r²SCAN gives CaScPt₂Zn in I-4m2, tetragonal an imaginary part of the dielectric constant due to interband transitions at 0.5 eV of 56, an imaginary part of the dielectric constant due to interband transitions at 0.75 eV of 30, an imaginary part of the dielectric constant due to interband transitions at 1 eV of 23, an imaginary part of the dielectric constant due to interband transitions at 1.25 eV of 17, an imaginary part of the dielectric constant due to interband transitions at 1.5 eV of 14 and an imaginary part of the dielectric constant due to interband transitions at 2 eV of 9.8. r²SCAN+rVV10 shifted to the HSE06 gap predicts that BaAu₂SnSe₄ in C222₁, orthorhombic has a calculated absorption onset energy minus bandgap of 0.10 eV, a lowest photon energy with direct absorption coefficient α_dir ≥ 10 μm⁻¹ of 2.28 eV, a 589 nm absorption coefficient due to k-conserving transitions of 4.7 per μm and a photovoltaic efficiency limit of a 0.5 μm film from direct optical transitions of 28.1 %. r²SCAN predicts that Cr₂Co₃Ir₃ in P-6m2, hexagonal has an optical absorption per unit volume of a small spherical particle in water between 400 and 700 nm of 8.5 μm²/μm³ and an optical absorption per unit volume of a small spherical particle in water between 700 and 1350 nm of 2.7 μm²/μm³. r²SCAN gives CaZn3 in Pnma an imaginary part of the dielectric constant due to interband transitions at 0.5 eV of 113, an imaginary part of the dielectric constant due to interband transitions at 0.75 eV of 65, an imaginary part of the dielectric constant due to interband transitions at 1 eV of 39, an imaginary part of the dielectric constant due to interband transitions at 1.25 eV of 24, an imaginary part of the dielectric constant due to interband transitions at 1.5 eV of 16 and an imaginary part of the dielectric constant due to interband transitions at 2 eV of 17.